- InP (F-43m) with Pb on 3.12% of the In sites (6.1×10²⁰ cm⁻³), periodic array of neutral dopants, at the undoped r2SCAN+rVV10 lattice, no spin-orbit coupling: DFT-r2SCAN (remark: not checked against measurements; its carriers are neither clearly free nor bound; the conduction band edge is ill-defined) majority-spin energy shift due to doping of the lowest-lying state of the split conduction band bottom -0.467 eV, spectral weight of the lowest sublevel of the split conduction band edge (majority spin) 39 %, 2nd-lowest majority-spin CBM sublevel shift (doped minus undoped) 0.157 eV, majority-spin spectral weight of the second-lowest split conduction-band-edge level 59 %
- BAs (F-43m) with C on 1.56% of the B sites (5.7×10²⁰ cm⁻³), periodic array of neutral dopants, at the undoped r2SCAN lattice, no spin-orbit coupling: TASK on r2SCAN geometries (remark: not checked against measurements; its carriers are neither clearly free nor bound) shift with doping of the lowest-lying state of the split conduction band minimum (CBM) -0.134 eV, unfolded spectral weight of the lowest component of the split conduction band minimum 60 %, E(2nd-lowest split CBM level, doped) − E_CBM(undoped) -0.009 eV, spectral weight carried by the second-lowest level arising from the conduction-band-edge splitting 30 %, change in energy on doping of the third-lowest component of the split conduction band edge 0.501 eV, spectral weight of the third-lowest CBM-derived level 9 %
- GaN (hexagonal, P63mc) with 6.25% Cl occupancy on the N site (2.7×10²¹ cm⁻³), neutral dopants in a periodic supercell, undoped r2SCAN lattice parameters, without SOC: HSE06 on r2SCAN geometries (remark: not checked against measurements; the structure may be peculiar to so small a cell; the conduction band edge is ill-defined) shift with doping of the lowest-lying state of the split conduction band minimum (CBM) -1.507 eV, unfolded spectral weight of the lowest component of the split conduction band minimum 32 %, E(2nd-lowest split CBM level, doped) − E_CBM(undoped) 0.425 eV, spectral weight carried by the second-lowest level arising from the conduction-band-edge splitting 64 %
- GaAlAs2 (P-4m2) with O on 6.25% of the As sites (1.4×10²¹ cm⁻³), ordered alloy, periodic array of neutral dopants, at the undoped r2SCAN lattice, site symmetry mm2, no spin-orbit coupling: TASK on r2SCAN geometries (remark: not checked against measurements; another form is close in energy, and other methods may prefer it; the conduction band edge is ill-defined) majority-spin energy shift due to doping of the lowest-lying state of the split conduction band bottom -1.380 eV, spectral weight of the lowest sublevel of the split conduction band edge (majority spin) 18 %, 2nd-lowest majority-spin CBM sublevel shift (doped minus undoped) -0.477 eV, majority-spin spectral weight of the second-lowest split conduction-band-edge level 19 %, shift on doping of the third-lowest level of the split conduction band edge (majority spin) 0.384 eV, majority-spin spectral weight of the third-lowest split conduction-band-edge level 28 %
- chlorine-doped 2H-WSe2 (P63/mmc) at a doping concentration of 2.0×10²¹ cm⁻³ (6.25% of Se sites), layered crystal in bulk form, neutral dopant superlattice, r2SCAN+rVV10 cell parameters of the undoped host, SOC excluded: TASK on r2SCAN+rVV10 geometries (remark: not checked against measurements) majority-spin energy shift due to doping of the lowest-lying state of the split conduction band bottom -0.570 eV, spectral weight of the lowest sublevel of the split conduction band edge (majority spin) 15 %, 2nd-lowest majority-spin CBM sublevel shift (doped minus undoped) -0.170 eV, majority-spin spectral weight of the second-lowest split conduction-band-edge level 50 %, shift on doping of the third-lowest level of the split conduction band edge (majority spin) -0.098 eV, majority-spin spectral weight of the third-lowest split conduction-band-edge level 11 %
- cubic BN (F-43m) with Ge at 6.25% of the N positions and a dopant density of 5.3 × 10²¹ /cm³, without spin-orbit coupling, r2SCAN cell size and shape kept as before doping, periodically spaced neutral dopants, local point group -43m: HSE06 on r2SCAN geometries (remark: not checked against measurements; another form is close in energy, and other methods may prefer it; its carriers are neither clearly free nor bound) doping-induced energy shift of the lowest sublevel of the split minority-spin conduction band minimum -0.090 eV, spectral wt. (lowest CB-edge sublevel, minority spin) 29 %, doping-induced energy shift of the second-lowest CBM sublevel, minority spin 0.193 eV, minority-spin spectral weight of the second-lowest level of the split conduction band edge 64 %
- heavily doped InP (F-43m) with 1.56% substitution of In by Pb ([Pb] = 3.1×10²⁰ cm⁻³), periodic array of neutral dopants, at the undoped r2SCAN+rVV10 lattice, no spin-orbit coupling: DFT-r2SCAN (remark: not checked against measurements; the conduction band edge is ill-defined) doping-induced energy shift of the lowest sublevel of the split minority-spin conduction band minimum -0.148 eV, spectral wt. (lowest CB-edge sublevel, minority spin) 66 %, doping-induced energy shift of the second-lowest CBM sublevel, minority spin 0.209 eV, minority-spin spectral weight of the second-lowest level of the split conduction band edge 33 %
- SiGe:N (F-43m, N_N = 2.2×10²⁰ cm⁻³, 0.926% of Ge sites), ordered alloy, periodic neutral dopants on 3m-symmetry sites, pristine r2SCAN cell, no SOC: TASK on r2SCAN geometries (remark: not checked against measurements; the conduction band edge is ill-defined) doping-induced energy shift of the lowest sublevel of the split minority-spin conduction band minimum -0.127 eV, spectral wt. (lowest CB-edge sublevel, minority spin) 23 %, doping-induced energy shift of the second-lowest CBM sublevel, minority spin 0.002 eV, minority-spin spectral weight of the second-lowest level of the split conduction band edge 47 %, shift upon doping of the third-lowest split CB-edge level, spin-minority 0.108 eV, share of spectral weight in the third-lowest sublevel of the split CBM, minority spin 27 %